Simulation summary

Ba₃FeO₄ in R3̄c, neutral O vacancy (VO) (next to 1 Fe), 32-atom cell / DFT (r2SCAN) / total spin magnetic moment of the cell: 14 Bohr magnetons / maximum site-projected spin moment: 3.212 Bohr magnetons